First-principles data

formula; space group; system; method; thermoelectric power (TEP) at 900 K with doping of 1e+18 per cubic centimetre [μV K⁻¹]; thermoelectric power (TEP) at 900 K with doping of 1e+19 per cubic centimetre [μV K⁻¹]; thermoelectric power (TEP) at 900 K with doping of 1e+20 per cubic centimetre [μV K⁻¹]; thermoelectric power (TEP) at 900 K with doping of 1e+21 per cubic centimetre [μV K⁻¹]
ZnPdF6; R-3, no. 148; conduction-band electrons; HSE06+SOC; -843; -644; -446; -249